Computed values

| crystal | space group | case | theory | remark | result |
|---|---|---|---|---|---|
| Mn6CN2 | P-31m | S substituting for N, 1 in 6 | r²SCAN | - | length of lattice vector a 4.980 angstrom; unit-cell edge length c 4.422 angstrom; average bond length at the dopant site (6 nearest neighbors) 2.196 angstrom; change in average atomic volume 4.909 % |
| TiMnRuSn | F-43m | - | GGA-PBEsol | - | length of lattice vector a 6.146 angstrom |
| CoTi | #63 | - | r²SCAN | - | length of lattice vector a 2.942 angstrom; b-axis lattice constant 17.71 angstrom; unit-cell edge length c 4.002 angstrom; ρ 6.806 g cm⁻³; average nearest-neighbor distance 2.424 angstrom; mean separation ⟨d⟩ between cobalt and its 11 closest neighbors 2.636 angstrom |
| CdHg<sub>3</sub>S<sub>2</sub>Te<sub>2</sub> | #38 | - | GGA-PBEsol | - | length of lattice vector a 4.382 angstrom; b-axis lattice constant 8.759 angstrom; unit-cell edge length c 12.34 angstrom |
| Ti3MoPt | Cmcm | - | r²SCAN | - | length of lattice vector a 4.428 angstrom; b-axis lattice constant 15.90 angstrom; unit-cell edge length c 4.428 angstrom; ρ 9.263 g cm⁻³; average nearest-neighbor distance 2.687 angstrom; shortest interatomic distance d<sub>min</sub> 2.676 angstrom |
| Na2In2GeSe6 | Cc | Al substituting for Ge, 1 in 4 | GGA-PBEsol | - | length of lattice vector a 12.62 angstrom; b-axis lattice constant 8.307 angstrom; unit-cell edge length c 12.72 angstrom; average bond length at the dopant site (4 nearest neighbors) 2.386 angstrom; change in average atomic volume -1.100 % |
| RbBr2Cl | Cm | - | GGA-PBEsol | doubtful | length of lattice vector a 10.20 angstrom; unit-cell edge length c 6.215 angstrom |
| In<sub>7</sub>Ir<sub>3</sub> | #229 | nickel-on-iridium substitution, substitution level 1/12 | r²SCAN | doubtful: the k-mesh, or the interpolation on it, may be too coarse | length of lattice vector a 9.432 angstrom; average bond length at the dopant site (9 nearest neighbors) 2.734 angstrom; change in average atomic volume -1.052 % |
| At<sub>3</sub>Sb | #148 | germanium-on-antimony substitution, x_Ge = 12.5% | r2SCAN+D3(BJ) | - | length of lattice vector a 7.563 angstrom; unit-cell edge length c 21.09 angstrom; average bond length at the dopant site (6 nearest neighbors) 3.025 angstrom; change in average atomic volume -1.681 % |
| ScBi3O6 | P21/c | - | HSE | - | length of lattice vector a 5.666 angstrom; b-axis lattice constant 6.199 angstrom; unit-cell edge length c 9.983 angstrom |
| Fe<sub>2</sub>Yb | #194 | - | GGA-PBEsol | - | length of lattice vector a 4.956 angstrom; unit-cell edge length c 8.089 angstrom; ρ 10.99 g cm⁻³; average nearest-neighbor distance 2.614 angstrom; shortest interatomic distance d<sub>min</sub> 2.468 angstrom |
| TiPt2S2Se4 | P-3m1 | Cl substituting for Se (site 1 of 2), 1 in 16 | r2SCAN+D3(BJ) | - | length of lattice vector a 3.618 angstrom; unit-cell edge length c 16.54 angstrom; average bond length at the dopant site (3 nearest neighbors) 2.538 angstrom; change in average atomic volume -0.206 % |
| B<sub>2</sub>CRh<sub>2</sub>Y | #139 | - | r²SCAN | - | length of lattice vector a 3.767 angstrom; unit-cell edge length c 10.35 angstrom; ρ 7.422 g cm⁻³; average nearest-neighbor distance 1.917 angstrom; shortest interatomic distance d<sub>min</sub> 1.494 angstrom |
| CrFe<sub>3</sub>Nb<sub>2</sub> | #166 | copper-on-chromium substitution, substitution level 1/4 | GGA-PBEsol | - | length of lattice vector a 4.781 angstrom; unit-cell edge length c 11.53 angstrom; average bond length at the dopant site (6 nearest neighbors) 2.413 angstrom; change in average atomic volume 0.867 % |
| CuRh<sub>3</sub> | #139 | - | r²SCAN | - | length of lattice vector a 3.745 angstrom; unit-cell edge length c 7.551 angstrom |
| O<sub>8</sub>SrTeV<sub>2</sub> | #12 | - | r²SCAN | - | length of lattice vector a 8.654 angstrom; b-axis lattice constant 5.791 angstrom; unit-cell edge length c 7.496 angstrom; ρ 3.937 g cm⁻³; average nearest-neighbor distance 1.812 angstrom; mean separation ⟨d⟩ between tellurium and its 6 closest neighbors 2.139 angstrom |
| Co<sub>5</sub>PtTaTi | #25 | niobium-on-tantalum substitution, substitution level 1/4 | r²SCAN | - | length of lattice vector a 3.606 angstrom; b-axis lattice constant 3.659 angstrom; unit-cell edge length c 7.312 angstrom; average bond length at the dopant site (12 nearest neighbors) 2.587 angstrom; change in average atomic volume 0.029 % |
| BaMgO<sub>8</sub>Si<sub>2</sub>Sr<sub>2</sub> | #164 | chlorine-on-oxygen substitution (6-fold site), substitution level 1/24 | HSE | - | length of lattice vector a 5.653 angstrom; unit-cell edge length c 7.042 angstrom; change in average atomic volume 4.522 % |
| delafossite silver indium oxide | #166 | antimony-on-indium substitution, x_Sb = 25% | r²SCAN | - | length of lattice vector a 3.334 angstrom; unit-cell edge length c 19.06 angstrom; average bond length at the dopant site (6 nearest neighbors) 2.233 angstrom; change in average atomic volume 3.661 % |
| NiAs-type aluminium arsenide | #194 | - | r²SCAN | - | length of lattice vector a 3.751 angstrom; unit-cell edge length c 5.934 angstrom |
| ZrNi3Ge2 | P63/mmc | Ti substituting for Zr, 1 in 6 | r²SCAN | - | length of lattice vector a 3.955 angstrom; unit-cell edge length c 12.07 angstrom; average bond length at the dopant site (14 nearest neighbors) 2.892 angstrom; change in average atomic volume -0.978 % |
| Cd<sub>4</sub>Pt<sub>2</sub>Sr | #136 | iridium-on-platinum substitution, substitution level 1/8 | r²SCAN | doubtful: the k-mesh, or the interpolation on it, may be too coarse | length of lattice vector a 8.330 angstrom; unit-cell edge length c 4.424 angstrom |
| AgCuMg<sub>3</sub>Y<sub>3</sub>Zn | #143 | indium-on-zinc substitution, substitution level 1/6 | r²SCAN | - | length of lattice vector a 7.561 angstrom; unit-cell edge length c 4.124 angstrom; average bond length at the dopant site (9 nearest neighbors) 3.087 angstrom; change in average atomic volume 0.756 % |
| Ag<sub>6</sub>O<sub>8</sub>SSi | #141 | lead-on-silver substitution (4-fold site), substitution level 1/12 | r²SCAN | - | length of lattice vector a 6.948 angstrom; unit-cell edge length c 18.41 angstrom; average bond length at the dopant site (4 nearest neighbors) 2.469 angstrom; change in average atomic volume 2.411 % |
| Ba<sub>5</sub>Mg | #12 | - | GGA-PBEsol | - | length of lattice vector a 14.72 angstrom; b-axis lattice constant 4.351 angstrom; unit-cell edge length c 10.40 angstrom; ρ 3.825 g cm⁻³; average nearest-neighbor distance 3.756 angstrom; ∠(a, c) of the conventional cell 112.1 degrees |
| ordered CdS<sub>0.625</sub>Te<sub>0.375</sub> | #8 | - | HSE | - | length of lattice vector a 28.51 angstrom; b-axis lattice constant 4.339 angstrom; unit-cell edge length c 7.505 angstrom |
| N<sub>7</sub>Sc<sub>4</sub>Y<sub>3</sub> | #166 | - | r²SCAN | - | length of lattice vector a 3.304 angstrom; unit-cell edge length c 56.68 angstrom |
| K2HfPoO6 | Fm-3m | Nb substituting for Hf, 1 in 4 | r²SCAN | - | length of lattice vector a 8.220 angstrom; average bond length at the dopant site (6 nearest neighbors) 1.992 angstrom; change in average atomic volume 0.453 % |
| MgS<sub>2</sub>TeZn<sub>2</sub> | #44 | lithium-on-magnesium substitution, substitution level 1/5 | r²SCAN | - | length of lattice vector a 3.895 angstrom; b-axis lattice constant 4.072 angstrom; unit-cell edge length c 17.59 angstrom; average bond length at the dopant site (4 nearest neighbors) 2.566 angstrom; change in average atomic volume -1.268 % |
| Al<sub>2</sub>AsGa<sub>4</sub>Sb<sub>5</sub> | #5 | - | HSE | - | length of lattice vector a 13.57 angstrom; b-axis lattice constant 6.067 angstrom; unit-cell edge length c 8.585 angstrom; ρ 5.038 g cm⁻³; average nearest-neighbor distance 2.578 angstrom; ∠(a, c) of the conventional cell 108.5 degrees |
| Al<sub>2</sub>As<sub>3</sub>In<sub>2</sub>Sb | #25 | - | r²SCAN | - | length of lattice vector a 4.233 angstrom; b-axis lattice constant 4.257 angstrom; unit-cell edge length c 12.01 angstrom |
| Ti4V2C3N3 | P4mm | - | GGA-PBEsol | - | length of lattice vector a 2.954 angstrom; unit-cell edge length c 12.67 angstrom |